DFT results

Q: What does r²SCAN+rVV10 give for Hf(NO3)4 adsorbed on a full inhibitor layer of bis(dimethylamino)dimethylsilane (bound by SiMe2(NMe2)2 → SiC6H17N2* + ½ H2; 1.9 per nm²) on clean (0001) surface of ruthenium (1.57 nm² supercell) (remark: the inhibitors move aside, over an unknown barrier)?
A: The shortest oxygen–ruthenium distance, from the molecule to the surface is 2.16 Å, the shortest nitrogen–ruthenium distance, from the molecule to the surface is 2.20 Å, the height of the precursor's Hf relative to the undisturbed layer's topmost non-H atom is -0.8 Å and the total Bader charge of the adsorbed molecule is -1.44 e.